Calculated properties

- the reaction EtCpH* → (EtCp)* + H* on Ru(10-15), EtCpH: 1-ethylcyclopentadiene: rev-vdW-DF2 transition-state C–H bond length for the bond being broken 1.47 Å, magnitude of the imaginary frequency at the transition state in the rigid-slab approximation 849 1/cm, net adsorbate charge at the transition state from Bader analysis -0.28 e, zero-point vibrational energy correction to the forward reaction barrier -0.13 eV
- transfer of one H atom from adsorbed cyclo[CH2CHCHCHCHCH] to the Rh(211) surface to leave adsorbed C6H6: rev-vdW-DF2 transition-state C–H bond length for the bond being broken 1.44 Å, magnitude of the imaginary frequency at the transition state in the rigid-slab approximation 683 1/cm, net adsorbate charge at the transition state from Bader analysis -0.08 e, zero-point vibrational energy correction to the forward reaction barrier -0.12 eV
- CH3CH2CH2CH2(ads) → CH3CH2CHCH2(ads) + H(ads) on the Mo(110) surface: rev-vdW-DF2 transition-state C–H bond length for the bond being broken 1.62 Å, magnitude of the imaginary frequency at the transition state in the rigid-slab approximation 873 1/cm, net adsorbate charge at the transition state from Bader analysis -0.66 e, zero-point vibrational energy correction to the forward reaction barrier -0.14 eV
- CHNH2(ads) → CNH2(ads) + H(ads) on the Ir(111) surface: rev-vdW-DF2 transition-state C–H bond length for the bond being broken 1.18 Å, magnitude of the imaginary frequency at the transition state in the rigid-slab approximation 106 1/cm, net adsorbate charge at the transition state from Bader analysis -0.04 e, zero-point vibrational energy correction to the forward reaction barrier -0.13 eV